Simulation summary

* ScZr2Sb in Cmcm: r²SCAN density 6.17 g/cm³, energy above competing phases 0 meV/atom, cohesive energy 5.11 eV/atom, states at Fermi level 0.89 per eV per atom